Computed values

With r²SCAN, we obtain for LuMgNO (space group P4/mmm) (+1% biaxial strain in the (110) plane) a strain normal to the (110) plane of -0.511 %.
Calculations on T′-lanthanum cuprate (space group I4/mmm) (+2% biaxial strain in the (110) plane) with r²SCAN yield a strain normal to the (110) plane of -0.973 %.